First-principles data

Task: estimate the DFT-PBEsol result for vanadium cobalt nickel silicide (V$_{3}$CoNi$_{3}$Si$_{5}$) (space group No. 160).
Answer: formation energy per atom -0.33 eV per atom

Q: What does HSE06+BSE give for C7H5P (space group Pc)?
A: The exciton binding energy (lowest direct state) is 1.739 eV and the photon energy of the first optically allowed exciton resonance is 2.828 eV.

Q: What does DFT-HSE06 give for the V-Mo compound V$_{4}$Mo (space group No. 166)?
A: The formation energy per atom is -0.07 eV per atom.

Task: estimate the DFT-PBEsol result for copper cadmium gallium sulfide (CuCd$_{2}$GaS$_{4}$) (space group No. 121) ([001] axis strained uniaxially by -1.5%).
Answer: hole effective mass (harmonic mean over directions) 0.395 m₀, elastic strain energy 0.674 meV per atom and uniaxial stress (+ tensile, − compressive) -0.631 GPa